| crystal | symmetry | system | expt. | theory | remark | result |
|---|---|---|---|---|---|---|
| Sn17NiSe36 | P-3m1 | - | - | r²SCAN+rVV10 | - | volume 25.9 Å³/atom |
| CdBr | P-3m1 | - | - | a fit to the RPA's screening (on r²SCAN's bands) | - | inverse range of the screening 1.18 Å⁻¹ |
| AlAcN2 | P2_1/c | - | - | r²SCAN+rVV10 | - | formation energy -1.52 eV/atom |
| BOF (boron oxyfluoride) | Iba2 | - | - | r²SCAN+D4 | - | density 2.75 g/cm³ |
| CuLaBaO4 | I4mm | - | - | PBEsol | - | formation energy -2.26 eV/atom |
| RhU2C2 | I4/mmm | - | - | r²SCAN | - | elongation of the equilibrium shape 1.19; flatness of the equilibrium shape 1; share of the equilibrium shape on its main form of face 27 %; mean surface energy of the equilibrium shape 1.76 J/m²; formation energy of a 5 nm particle -0.215 eV per atom; sphericity of the equilibrium shape 0.94 |
| Zn2ZrTiN4 | Pm | - | - | HSE06+D3 | - | net magnetic moment 0.00 μB/atom |
| Th2Na3KP4 | P-3m1 | - | - | r²SCAN | - | calculated least direct gap 1.65 eV |
| Sn3Zn2Na4O10 | Cm | - | - | r²SCAN | - | net magnetic moment 0.00 μB/atom |
| cubic antiperovskite Ca3SiO(110) slab | - | - | - | r²SCAN+rVV10 | - | surface energy 1.00 J/m2 |
| TiMg4Pb3O12 | P1 | - | - | HSE06 | - | calculated band gap 2.75 eV |
| alpha-Ta2C | P-3m1 | (01-11) surface | - | r²SCAN+rVV10 | - | surface energy 3.00 J/m2 |
| BeGdB | P-6m2 | - | - | r²SCAN | - | calculated band gap 0.00 eV |
| 1T-ZrS2 | P-3m1 | - | - | rev-vdW-DF2 | - | net magnetic moment 0.00 μB/atom |
| LiRe2Al3 | P4/mmm | - | - | r²SCAN+rVV10 | - | largest atomic moment 0.21 μB; magnetisation 0.09 T; size of the spin polarisation at Fermi level 1 % |
| layer of sphalerite-structure BP 20 micrometres thick containing 4 × 10¹⁵ dopants per cubic centimetre | - | - | - | VASP (PBE) | an upper limit | log10 of the tunnelling current at breakdown -20 A/cm² |
| PbCdB2O6 | R-3 | - | - | a calculation of effective masses (r²SCAN on HSE06+D3's structure, without spin-orbit coupling) | - | mean hole mass 1.60 mₑ; density-of-states mass of the electrons 0.57 mₑ; electron mass in the lightest direction 0.44 mₑ; electron mass in the heaviest direction 1.03 mₑ; electrons' distance to the next band at their edge 4.05 eV; density-of-states mass of the holes 4.79 mₑ |
| 3-fold coordinated fluorine atom in a 4 nm HfO2 dielectric (1.6 nm SiO2 underlayer, +0.2 V dipole) | - | - | - | VASP (PBEsol, Makov-Payne) | - | binding energy 0.000 eV; log10 of the threshold drift in mV -0.561; log10 of the gate leakage in A/cm² -5.32; log10 of the telegraph noise in µV 2.47 |
| rock-salt sodium fluoride | - | - | shear modulus = 31.16 GPa (NaCl structure, polycrystal, 298 K, Voigt-Reuss-Hill average of single-crystal constants, from single-crystal elastic constants), Young's modulus = 76 GPa | r²SCAN | - | shear modulus 36 GPa; Young's modulus 88 GPa |
| AlLi3Te3 | C222_1 | vacant Li site | - | r²SCAN+rVV10, against HSE06's band edges | - | defect's acceptor level, above the valence-band top 0.71 eV; defect's deepest level, from the nearer band edge 0.71 eV |
| Li5AlO4 (pentalithium aluminate) | Ccc2 | - | - | r²SCAN | - | formation energy -2.36 eV/atom |
| Si: the Si(001) surface with 1 B, 1 Ge and 1 Si added, structure f7d74c | - | - | - | Our DFT code (PBEsol) | - | energy from the start 0.26 eV |
| Al4ErSr | P6/mmm | - | - | r²SCAN | - | formation energy -0.37 eV/atom |
| GaAs grown in a hydrogen ambient (10^−1 bar, 900 °C, anion share 0.7) with Be at a doping level of 10^19.2 cm⁻³ and given a post-growth anneal at 400 °C | - | - | - | HSE (33% exact exchange) with PBEsol spin-orbit shift | - | acceptor level 0.0205 eV |